Computed values

With a mean-field microkinetic model on r²SCAN+rVV10//rev-vdW-DF2 (worse than guessing on published processes), we obtain for thermal ALD of Ni on Ni(111) from Ni(CO)4, then O2, then NH3 (doses: 10 Pa for 2 s then 100 Pa for 10 s then 100 Pa for 10 s, with 5 s purges) (remark: this model missed its lab check; the model has no sink for the precursor's carbon, so any that stays limits growth; no sign that the precursor is stable; saturation is unsure, as dense layers rebuild the surface) a maximum ALD window temperature in a 50–400 °C scan of 100 °C. Calculations on thermal ALD of Pt on Pt(111) from Pt(CH3)3Cp, then chd (doses: 10 Pa for 2 s then 100 Pa for 10 s, with 5 s purges, chd: 1,3-cyclohexadiene) with a mean-field microkinetic model on rev-vdW-DF2 (worse than guessing on published processes) (remark: this model missed its lab check; the precursor already loosens a ligand as it lands; the model has no sink for the precursor's carbon, so any that stays limits growth; no sign that the precursor is stable; rests on which adsorbates are assumed to crowd each other; the precursor may go on decomposing, so the real window may end far lower; the film may be impure) yield a maximum ALD window temperature in a 50–400 °C scan of 125 °C.